Calculated properties

Calculations on a-Si45N27H28 (ρ = 1.981 g/cm³) with r2SCAN+rVV10 (remark: a learned potential made the glass) yield a harmonic heat capacity at 500 K of 1.10 kJ/(kg K) and a harmonic heat capacity at 600 K of 1.17 kJ/(kg K).
Calculations on amorphous In95Si5 oxide with r2SCAN+rVV10 (remark: a learned potential made the glass) yield a harmonic heat capacity at 500 K of 0.423 kJ/(kg K) and a harmonic heat capacity at 600 K of 0.436 kJ/(kg K).
Calculations on a-Al0.5Hf0.39Sc0.11O0.727N0.645 with r2SCAN+rVV10 (remark: a learned potential made the glass) yield a mass density of 6.33 g/cc.
Calculations on amorphous Ge40Sb17Te31Se12 with r2SCAN+rVV10 (remark: a learned potential made the glass) yield a mass density of 5.459 g/cc, a Young's modulus of elasticity of 28.984 GPa, a mean coordination number of 3.007, a mean bond length ⟨d⟩ of 2.668 Å and a formation energy E_f of 0.033 eV per atom.